Simulation summary

formula & symmetry & theory & correction by diffusion Monte Carlo to the cohesive energy [eV per atom] \\
\hline
monoclinic Na$_{3}$YCl$_{6}$ & - & diffusion Monte Carlo on cohesion (with LDA's fixed nodes, against r2SCAN) & 0.04 \\
KZrS$_{2}$F & #62 & diffusion Monte Carlo on cohesion (with LDA's fixed nodes, against r2SCAN+rVV10) & -0.12 \\
MgBe2P2 & P-3m1 & diffusion Monte Carlo on cohesion (with LDA's fixed nodes, against r2SCAN) & -0.24 \\
HAsO$_{3}$ & #14 & diffusion Monte Carlo on cohesion (with LDA's fixed nodes, against r2SCAN+rVV10) & -0.01 \\
cubic AlN & #216 & diffusion Monte Carlo on cohesion (with LDA's fixed nodes, against r2SCAN) & -0.02 \\
NaSbI$_{4}$ & #13 & diffusion Monte Carlo on cohesion (with LDA's fixed nodes, against r2SCAN+rVV10) & -0.07 \\
NaSb & #14 & diffusion Monte Carlo on cohesion (with LDA's fixed nodes, against r2SCAN) & -0.01 \\
Cs2Al2Sb2O7 & P-3m1 & diffusion Monte Carlo on cohesion (with LDA's fixed nodes, against r2SCAN) & 0.00 \\
Sb$_{2}$Si$_{3}$O$_{9}$ & #176 & diffusion Monte Carlo on cohesion (with LDA's fixed nodes, against r2SCAN+rVV10) & -0.10 \\
brownmillerite-type Ca$_{2}$Al$_{2}$O$_{5}$ & - & diffusion Monte Carlo on cohesion (with LDA's fixed nodes, against r2SCAN+rVV10) & -0.22 \\
KYTe$_{2}$ & #166 & diffusion Monte Carlo on cohesion (with LDA's fixed nodes, against r2SCAN+rVV10) & 0.05 \\
Al$_{4}$SiO$_{8}$ & #12 & diffusion Monte Carlo on cohesion (with LDA's fixed nodes, against r2SCAN) & 0.04 \\